{"compound": "Ru(PhEt)(chd) adsorbed on Ru(10-15) precovered with 1.2 PhEt per nm²", "system": "1.69 nm² cell, PhEt: ethylbenzene, chd: 1,3-cyclohexadiene", "method": "RPBE//rev-vdW-DF2", "remark": "the same calculation in rev-vdW-DF2 missed its lab check on clean surfaces; an adsorbate's ring lies on the surface, and has nearly left its metal; a bond is so stretched that an adsorbate may be little more than its pieces; an adsorbed state may be short-lived", "change in E_ads with respect to the pristine surface (positive = less strongly bound) [eV]": 0.85}
{"compound": "atomic I adsorbed on Ir(111) precovered with 2.5 Me-amd per nm²", "system": "1.61 nm² cell, Me-amd: N,N'-dimethylacetamidinate", "method": "RPBE//rev-vdW-DF2", "remark": "the same calculation in rev-vdW-DF2 missed its lab check on clean surfaces; the clean surface's cell may differ in width", "change in E_ads with respect to the pristine surface (positive = less strongly bound) [eV]": 0.22}
{"compound": "SiH2Cl2 adsorbed on Ru/Si-terminated CsCl-type RuSi(110) precovered with 16.5 Ru per nm²", "system": "0.97 nm² surface supercell", "method": "RPBE//rev-vdW-DF2", "remark": "the same calculation in rev-vdW-DF2 missed its lab check on clean surfaces; the program warned about an electronic state; an adsorbed state may be short-lived; it may split as it lands; it binds differently on the clean surface", "change in E_ads with respect to the pristine surface (positive = less strongly bound) [eV]": 1.05}
{"compound": "CH₃CHOH on Mo(110) in the presence of preadsorbed EtCp (2.3 ligands/nm²)", "system": "1.75 nm² surface supercell", "method": "RPBE//rev-vdW-DF2", "remark": "the same calculation in rev-vdW-DF2 missed its lab check on clean surfaces; the clean surface's cell may differ in width", "change in E_ads with respect to the pristine surface (positive = less strongly bound) [eV]": 0.47}
{"compound": "HCHO on Rh(111) in the presence of preadsorbed EtCp (1.9 ligands/nm²)", "system": "1.57 nm² surface supercell", "method": "optB88-vdW//rev-vdW-DF2", "remark": "the same calculation in rev-vdW-DF2 missed its lab check on clean surfaces; the clean surface's cell may differ in width", "change in E_ads with respect to the pristine surface (positive = less strongly bound) [eV]": 0.07}
{"compound": "AlI₃(ads) on (Al,Co)-terminated CoAl(110) with CH₂CHCH₂(ads) already present at 3.3 nm⁻²", "system": "0.91 nm² surface supercell", "method": "RPBE//rev-vdW-DF2", "remark": "the same calculation in rev-vdW-DF2 missed its lab check on clean surfaces; an adsorbate has partly split; it may split as it lands; a ligand has nearly left the adsorbed molecule", "change in E_ads with respect to the pristine surface (positive = less strongly bound) [eV]": 2.25}
{"compound": "Si₃H₈ on Si-terminated C54 TiSi₂(111) with 5.9 preadsorbed I atoms per nm²", "system": "1.36 nm² surface supercell", "method": "RPBE//rev-vdW-DF2", "remark": "the same calculation in rev-vdW-DF2 missed its lab check on clean surfaces; it may split as it lands; an adsorbed state may be short-lived; the layer has a lower arrangement that the search missed; it binds differently on the clean surface", "change in E_ads with respect to the pristine surface (positive = less strongly bound) [eV]": 0.04}
{"compound": "RhCl(CO)2 adsorbed on Al/Rh-terminated RhAl(110) precovered with 5.9 Cl per nm²", "system": "1.01 nm² cell", "method": "optB88-vdW//rev-vdW-DF2", "remark": "the same calculation in rev-vdW-DF2 missed its lab check on clean surfaces; an adsorbed state may be short-lived; it may split as it lands", "change in E_ads with respect to the pristine surface (positive = less strongly bound) [eV]": 1.10}
{"compound": "AlCl3 adsorbed on Al/Sc-terminated Al3Sc(111) precovered with 2.5 (MeCp) per nm²", "system": "2.03 nm² cell", "method": "rev-vdW-DF2", "remark": "this method missed its lab check on clean surfaces; the surface itself rearranges; the layer rearranges into a higher form than its reference, and a lower one may exist; an adsorbed state may be short-lived; it may split as it lands; may include a further rebuilding of the surface; the clean surface's cell may differ in width", "change in E_ads with respect to the pristine surface (positive = less strongly bound) [eV]": 0.44}
{"compound": "Al(CH₃)₂Cl(ads) on (Al,Ni)-terminated NiAl(110) with CH₃(ads) already present at 7.5 nm⁻²", "system": "0.94 nm² surface supercell", "method": "r2SCAN+rVV10//rev-vdW-DF2", "remark": "the same calculation in rev-vdW-DF2 missed its lab check on clean surfaces; an adsorbed state may be short-lived; the layer has a lower arrangement that the search missed; it binds differently on the clean surface", "change in E_ads with respect to the pristine surface (positive = less strongly bound) [eV]": 0.68}
{"compound": "AlCl₃ adsorbed on the Al-terminated (110) face of Al₃Ta after preadsorption of 8.6 CH₃O species per nm²", "system": "1.4 nm² surface supercell", "method": "r2SCAN+rVV10//rev-vdW-DF2", "remark": "the same calculation in rev-vdW-DF2 missed its lab check on clean surfaces; the surface itself rearranges; the layer rearranges into a lower form than its reference; it may split as it lands; it binds differently on the clean surface", "change in E_ads with respect to the pristine surface (positive = less strongly bound) [eV]": 1.84}
{"compound": "Ti(CH3)Cl3 adsorbed on Al-terminated Al3Ti(110) precovered with 7.1 CH3 per nm²", "system": "1.4 nm² cell", "method": "RPBE//rev-vdW-DF2", "remark": "the same calculation in rev-vdW-DF2 missed its lab check on clean surfaces; an adsorbed state may be short-lived; the layer has a lower arrangement that the search missed; the search may have missed a lower arrangement of the layer; the layer is metastable; it binds differently on the clean surface", "change in E_ads with respect to the pristine surface (positive = less strongly bound) [eV]": 1.12}